Formula, Symmetry, Method, Result
orthorhombic BaCaH4, "Pmn2_1, orthorhombic", PET-OMat-S (machine-learned potential), average volume per atom 15 Å³ per atom
orthorhombic AlB3N4, "Imm2, orthorhombic", PBE+D3(BJ), electron effective mass 0.82 mₑ